Computed values

Compound & Space group & System & Functional & Median energy of the optical transitions [eV] \\
\hline
monoclinic SnCd$_3$S$_4$ & Pm, monoclinic & - & TM & 4.540 \\
orthorhombic dibarium stannate & Fddd, orthorhombic & - & r²SCAN & 8.964 \\
orthorhombic AgS$_2$TaO$_7$ & Cmcm, orthorhombic & - & vdW-DF2 & 7.273 \\
cubic xenon & Im-3m, cubic & P = 1 GPa & LDA & 9.613 \\